First-principles data

MoI2 adsorbed on Si-terminated tetragonal MoSi2(112) by RPBE//rev-vdW-DF2 (remark: the same calculation in rev-vdW-DF2 missed its lab check) -> reaction energy of formation from solid molybdenum, gaseous HI and gaseous H2 -2.78 eV
gas-phase dissociation AlPhCl2 → AlPhCl + Cl by ωB97M-V//ωB97X-D3(BJ) (remark: not checked against measurements) -> D_0 5.22 eV
dissociation of RuH4⁻ into RuH3⁻ and H in the gas phase by ωB97M-V//ωB97X-D3(BJ) (remark: not checked against measurements; a ground state's spin is unsure) -> dissociation energy at 0 K 2.69 eV
loss of one H atom from adsorbed W(CH3)2 to the W(110) surface, leaving W(CH2)(CH3)* and H* by optB88-vdW//rev-vdW-DF2 (remark: the same calculation in rev-vdW-DF2 missed its lab check) -> forward activation barrier from the adsorbed reactant 0.43 eV